First-principles data

When a film of cubic C(110) on cubic BN(110) is calculated with r²SCAN+rVV10 with HSE06 band edges, the valence offset (film less substrate) is 1.67 eV and the conduction offset (film less substrate) is 1.18 eV.
When Pna21 MgGeN2(100) on Pmc21 ScAlN2(010) [wurtzite (10-10)] is calculated with r²SCAN+rVV10, the work of separation is 3.82 J/m², the shortest distance across is 1.94 Å and the interface dipole is 1.92 eV.
We ran a dielectric-dependent hybrid + SOC on the β-Al0.5In0.25Ga1.25O3–β-(Al0.25Ga0.75)2O3 heterointerface, strained to β-Ga2O3 (−201) and found that its electron barrier from the first layer into the second is 0.0614 eV, its theoretical first layer's gap is 5.18 eV and its theoretical second layer's gap is 5.41 eV.
We ran r²SCAN+rVV10 on Fm-3m NaF(100) on R-3m CuRhO2(10-14) and found that its work of separation is 0.458 J/m², its shortest distance across is 2.22 Å and its interface dipole is -1.38 eV.
We ran r²SCAN on a Ti5Ge3/In2AsP(001) stack and found that its interface energy is 0.0924 J/m².
We ran r²SCAN+rVV10 with HSE06 band edges on a film of cubic LiCl(100) on cubic LiI(110) and found that its valence offset (film less substrate) is -2.43 eV and its conduction offset (film less substrate) is 0.495 eV.
We ran r²SCAN on an Ir/a-HfSiO4 gate stack (remark: a learned potential made the glass; this method failed a lab check: effective work function on HfO₂) and found that its effective work function is 5.17 eV.
We ran r²SCAN+rVV10 on I4/mmm La2BiO2(101) on C2/c CaAl4O7(110) and found that its shortest distance across is 1.72 Å and its interface dipole is -1.44 eV.